Simulation summary

At the perturbation theory (r²SCAN) level, hexagonal NaBeAs (P63/mmc) shows a high-frequency dielectric constant ε∞ used in the AMSET calculation of 7.1.

At the Boltzmann equation in r²SCAN level, orthorhombic TlPr3O6 (Cmc21) shows a proportion of κL due to wave-like phonon tunnelling at 300 K (Boltzmann equation, r2SCAN) of 10.01 %, an average frequency-normalised phonon broadening at 300 K at the r2SCAN level of 2.4 % and an average lattice thermal conductivity at 300 K from the Boltzmann transport equation with r2SCAN of 3.47 W/(m K).

According to r²SCAN, BeZnSi2P4 (I-4) has a cell volume per atom of 17.8 Å³ per atom.

According to r²SCAN, for the best-conducting or the mean polarisation, tetragonal TaZn2Ga (P4/mmm) (remark: above a zero of ε1 at 1.22 eV that is too damped to count) has a ħω_p of the lowest plasmon (most conductive polarisation or polarisation average) of 16.41 eV.